Simulation summary

MACE-MPA-0 (machine-learned potential) predicts that ordered Cd0.5Hg0.5S [Cm] has a ΔE vs. Pna21 order of -1.934 meV atom⁻¹.
DFT-LDA gives ZnBeTe2 [Pm] (Pm ordering, 50% unlike pairs) (remark: doubtful: it includes the strain energy of another functional's geometry) a ΔE vs. Pna21 order of 7.892 meV atom⁻¹.
r2SCAN meta-GGA gives BeSiN2 [P3m1] a ΔE vs. Pna21 order of 177.6 meV atom⁻¹.
HSE06 hybrid DFT gives InAgTe2 [P2_1] (remark: doubtful: it includes the strain energy of another functional's geometry) a ΔE vs. Pna21 order of 34.39 meV atom⁻¹.